Simulation summary

With DFT-r2SCAN, we obtain for GaGe2Si4As (I-42m, no. 121) a formation enthalpy of 0.0 eV per atom.
With r2SCAN+rVV10, we obtain for CaAl2Si2-type BaCd2As2 (P-3m1) a formation enthalpy of -0.8 eV per atom.
With DFT-r2SCAN, we obtain for GdZn3P3 (P63/mmc, no. 194) a formation enthalpy of -0.7 eV per atom.
With r2SCAN+rVV10, we obtain for BaCu2GeTe4 (Cc, no. 9) (without spin polarization) a formation enthalpy of -0.6 eV per atom.